Calculations on a (11-20)-oriented Ga$_{3}$In$_{2}$PSb$_{4}$ surface in No. 160 (4.3 Å film) with HSE12s+SOC yield a theoretical E$_{g}$^dir of 1.850 eV.
With GGA-PBEsol, we obtain for a (10-11)-oriented mu-Fe$_{6}$Nb$_{7}$ surface (4.2 Å film) a surface energy of 3.08 J/m2.
Calculations on AgCa$_{2}$N in No. 63 with PET-MAD-S 1.6 (machine-learned potential) yield a polycrystalline shear modulus in the Voigt-Reuss-Hill approximation of 26.96 GPa, a polycrystalline Young's modulus (Hill) of 69.18 GPa, a Poisson's ratio ν$_{H}$ in the Hill approximation of 0.283, a longitudinal wave velocity of the polycrystalline aggregate of 4.658 km/s, a polycrystalline shear wave velocity of 2.562 km/s and a Debye temperature (elastic) of 311.0 K.
With HSE, we obtain for a (010)-oriented W$_{2}$Ta$_{3}$C$_{5}$ surface in No. 71 (6.6 Å film) a theoretical band gap of 0.00 eV.
Calculations on Ni incorporated on the Co sublattice (site 2 of 2) in Co$_{3}$RuSi$_{8}$ in No. 69 (1 in 6) with GGA-PBEsol yield a ΔE$_{sub}$ of -0.02 eV.
Calculations on Rh$_{5}$Hf$_{4}$Sc in No. 123 with OFR2 yield a DOS within ~0.2 eV of E$_{F}$ of 0.860 states/eV per atom.
With r2SCAN+rVV10, we obtain for WTaSe$_{3}$Te in No. 44 a DOS within ~0.4 eV of E$_{F}$ of 0.429 states/eV per atom.
With SCAN, we obtain for Y3ZnAg2 in P-3m1 a DOS within ~0.4 eV of E$_{F}$ of 0.650 states/eV per atom.
Calculations on AlCoHf in No. 189 with PET-OMat-S (machine-learned potential) yield a lowest optical phonon frequency at Γ (imaginary shown as negative) of 98.61 cm-1.
Calculations on the (110) surface of Ca5ZnIn4 in P4/mmm (10.7 Å film) with HSE (remark: doubtful: the cells may differ in a second way, such as a distortion that only some of them made, so their differences needn't come from the stated change) yield a work function φ of 3.17 eV.
Calculations on AlPtSc in No. 62 with HSE yield a theoretical band gap of 0.00 eV.
With r2SCAN+rVV10+SOC, we obtain for Sb incorporated on the Te sublattice (9-fold site) in SnWS$_{2}$Te$_{2}$ in No. 8 (1 in 12) (remark: doubtful: it includes the strain energy of another functional's geometry) a ΔE$_{sub}$ of 0.31 eV.
With HISS, we obtain for a (010)-oriented GaFe$_{2}$Mn surface in No. 71 (6.0 Å film) (remark: doubtful) a work function φ of 4.45 eV.
Calculations on AgCo$_{4}$Ti$_{3}$ in No. 12 with r²SCAN yield a DOS within ~0.4 eV of E$_{F}$ of 0.743 states/eV per atom.
With mBEEF, we obtain for a (11-20)-oriented ordered Mg$_{0.5}$Zn$_{0.5}$S surface in No. 156 (3.9 Å film) an ionization potential of 6.99 eV.
Calculations on Mo$_{2}$W$_{2}$Si$_{6}$GeC$_{9}$ in No. 160 (middle pair) with r2SCAN+SOC yield a DOS within ~0.4 eV of E$_{F}$ of 0.319 states/eV per atom.
With HSE, we obtain for Ag$_{3}$Pd$_{2}$Pt in No. 164 a DOS within ~0.4 eV of E$_{F}$ of 0.440 states/eV per atom.
Calculations on a (010)-oriented Rh$_{5}$Si$_{3}$ surface in No. 55 (15.2 Å film) with MACE-MPA-0 (machine-learned potential) yield a surface energy of 1.99 J/m2.
Calculations on Sb substituting for S (site 1 of 4) in Nb2MoVS8 in P-6m2 (3.12% Sb) with EV93 yield a DOS within ~0.4 eV of E$_{F}$ of 0.391 states/eV per atom, a spin polarization around the Fermi energy of -14.91 %, a total spin magnetic moment of the cell of 6.021 μB and a largest atomic spin magnetic moment of 0.976 μB.
Calculations on the (010) surface of Hf3WC4 in C2/m (8.0 Å film) with PET-OMAD-S (machine-learned potential) yield a surface energy of 3.35 J/m2.
Calculations on Ti5Ga11 in P4mm with HISS yield a DOS within ~0.4 eV of E$_{F}$ of 0.243 states/eV per atom.
Calculations on a (100)-oriented ordered SrSe$_{0.8}$Te$_{0.2}$ surface in No. 87 (5.0 Å film) with GAM (remark: doubtful: it includes the strain energy of another functional's geometry) yield a surface energy of 0.43 J/m2.
Calculations on a neutral Ni-on-Ge antisite in InNiGe in F-43m (24-atom cell, from the pure elements) with MACE-MPA-0 (machine-learned potential) yield an energy of formation of 0.72 eV.
With r²SCAN, we obtain for a neutral Ni vacancy (site 1 of 3) in Ni$_{3}$PdN in No. 12 (30-atom cell) a mean outward NN displacement Δr around the defect of 0.075 Å and a largest displacement of a host atom of 0.075 Å.